Calculations on an O atom (bonded to 3 Ga; 3.66 Å from the defect) at an O vacancy (charge 0; the missing O was bonded to 3 Ga; nearest metals Ga at 1.6 Å, Ga at 1.6 Å, Ga at 3.0 Å, Ga at 3.1 Å and Ga at 3.8 Å) in amorphous Ga2O3 with LAK on r²SCAN geometries (remark: such values missed their lab check; a learned potential made the glass) yield a quadrupole coupling C_Q of ¹⁷O of 3.80 MHz.
Calculations on an O atom (neighbours Zn at 1.93 Å (which has 4 O), Zn at 1.95 Å (4 O), In at 2.14 Å (6 O), Ga at 2.16 Å (5 O); 3.12 Å from the defect) at an O vacancy (charge 0; the missing O was bonded to 1 Ga and 2 Zn; nearest metals Ga at 1.6 Å, Zn at 1.6 Å, Zn at 2.8 Å, Zn at 3.0 Å and Zn at 3.3 Å) in amorphous 2:1:1 indium-gallium-zinc oxide with r2SCAN meta-GGA (remark: such values missed their lab check; a learned potential made the glass) yield a quadrupole coupling C_Q of ¹⁷O of 1.81 MHz and a field-gradient asymmetry η of 0.84.